Calculated properties

| compound | symmetry | system | functional | remark | result |
|---|---|---|---|---|---|
| CuO2 (copper peroxide) | R-3m, #166 | two-dimensional structure, 2 monolayers | DFT-LDA | - | mean density of states in a window of roughly ±0.2 eV centred on E_F 1.202 states/eV per atom |
| Mn2Ga2Sn(0001) surface | P-3m1, #164 | 9.9 Å thick | DFT-LDA | - | mean density of states in a window of roughly ±0.2 eV centred on E_F 0.844 states/eV per atom; spin polarization around the Fermi energy -45.67 %; highest spin magnetic moment among all atomic sites 2.543 μ_B |
| Mg3PdAl3Ge2 | P-62m | (10-10) surface, 5.8 Å film | DFT-LDA | - | mean density of states in a window of roughly ±0.2 eV centred on E_F 0.381 states/eV per atom |
| Zr3IrNi2Zn3 | P-62m, #189 | - | DFT-LDA | - | mean density of states in a window of roughly ±0.2 eV centred on E_F 0.759 states/eV per atom |
| CaLaZn(100) surface | I4mm, #107 | 7.2 Å thick | r2SCAN+SOC | - | mean density of states in a window of roughly ±0.2 eV centred on E_F 1.054 states/eV per atom |
| Ca5Ag4Zn | - | thin film exposing the (101) face, film thickness ~7 Å, {510}-oriented with respect to the parent cubic axes | N12 | - | mean density of states in a window of roughly ±0.2 eV centred on E_F 0.651 states/eV per atom |
| NiAgCu2 | I4/mmm, #139 | - | GGA-PBEsol | - | mean density of states in a window of roughly ±0.2 eV centred on E_F 0.468 states/eV per atom; Fermi-surface average of v_F 5.418 10⁵ m/s; Hill shear modulus 52.93 GPa; E_VRH 143.6 GPa; stiffness matrix element C11 205.4 GPa; stiffness matrix element C12 141.4 GPa |
| BaAg2In2 | P4/nmm, #129 | - | GGA-PBEsol | - | mean density of states in a window of roughly ±0.2 eV centred on E_F 0.659 states/eV per atom |
| Ge9C(11-20) surface | R3m, #160 | 5.8 Å thick | DFT-LDA | - | mean density of states in a window of roughly ±0.2 eV centred on E_F 0.255 states/eV per atom |
| RuZnO4(001) surface | P2/c, #13 | 10.0 Å thick | optPBE-vdW | - | mean density of states in a window of roughly ±0.2 eV centred on E_F 0.582 states/eV per atom |
| CoCrP2(001) surface | P21/m, #11 | 11.6 Å thick | N12 | - | mean density of states in a window of roughly ±0.2 eV centred on E_F 0.864 states/eV per atom |
| VSn | P6/mmm | (10-10) surface, 12.5 Å film | SCAN+rVV10 | - | mean density of states in a window of roughly ±0.2 eV centred on E_F 0.661 states/eV per atom |
| Mg4La2IrRh | Amm2, #38 | - | HSE | - | mean density of states in a window of roughly ±0.2 eV centred on E_F 0.545 states/eV per atom |
| BaIr2Sn2 | - | thin film exposing the (010) face, ≈12-Å-thick layer with the outermost Sn substituted by Si, indices in the ordered crystal's lattice basis | HSE | - | mean density of states in a window of roughly ±0.2 eV centred on E_F 0.353 states/eV per atom |
| HfTiNbN3(11-20) surface | P3m1, #156 | 9.3 Å thick | r²SCAN | - | mean density of states in a window of roughly ±0.2 eV centred on E_F 0.453 states/eV per atom |
| ZrTi2C3(110) surface | I4/mmm, #139 | 6.7 Å thick | HISS | - | mean density of states in a window of roughly ±0.2 eV centred on E_F 0.103 states/eV per atom |
| Au6GeBi2 | P-3m1, #164 | - | r²SCAN | - | mean density of states in a window of roughly ±0.2 eV centred on E_F 0.308 states/eV per atom |
| LaInAl(11-20) surface | P-6m2, #187 | 11.9 Å thick | AM05 | - | mean density of states in a window of roughly ±0.2 eV centred on E_F 0.689 states/eV per atom |
| TaIrSi(001) surface | Pnma, #62 | 7.3 Å thick | HSE12s | - | mean density of states in a window of roughly ±0.2 eV centred on E_F 0.463 states/eV per atom |
| AuAl | P4/nmm | (001) surface, 10.5 Å film | HSE | doubtful | mean density of states in a window of roughly ±0.2 eV centred on E_F 0.238 states/eV per atom |
| Fe3Ge2(10-11) surface | R-3m, #166 | 16.7 Å thick | r²SCAN | - | mean density of states in a window of roughly ±0.2 eV centred on E_F 0.506 states/eV per atom; spin polarization around the Fermi energy -14.07 %; highest spin magnetic moment among all atomic sites 2.888 μ_B |
| V6Mo2Mn(001) surface | C2/m, #12 | 6.3 Å thick | DFT-LDA | - | mean density of states in a window of roughly ±0.2 eV centred on E_F 1.203 states/eV per atom |
| Mg2CuAl | - | thin film exposing the (0001) face, ≈13-Å-thick layer with the outermost Mg substituted by Ca, indices in the ordered crystal's lattice basis | GGA-PBEsol | - | mean density of states in a window of roughly ±0.2 eV centred on E_F 0.509 states/eV per atom |
| Pd3PtGe2 | C2/c | (001) surface, 7.6 Å film | mBEEF | - | mean density of states in a window of roughly ±0.2 eV centred on E_F 0.367 states/eV per atom |